DFT results

DFT (PBE) run on orthorhombic ordered Nb1.5Ta1.5Al (Pmm2) finished: formation enthalpy = -0.2 eV atom⁻¹
DFT (PBE) run on rhombohedral RbLuSe2 (R-3m), applied [11-20]–[1-100] shear of +2.25% finished: avg. NN distance rNN = 2.981 angstrom, shortest bond length from Lu to its first coordination sphere = 2.834 angstrom, distance from Lu to its farthest first-shell neighbor = 2.866 angstrom
MEAM (force field) run on tetragonal Mn2Fe2CoNi3 (P4mm) finished: Hill-averaged shear modulus GH = 63.53 GPa, E_Hill = 170.1 GPa, c11 = 306.3 GPa, c12 = 83.44 GPa, c13 = 133.5 GPa, c33 = 264.2 GPa
PBE+D3(BJ)-ATM run on LiScS2 (R-3m), -2% biaxial strain in the (0001) plane finished: atomic volume = 17 Å³ per atom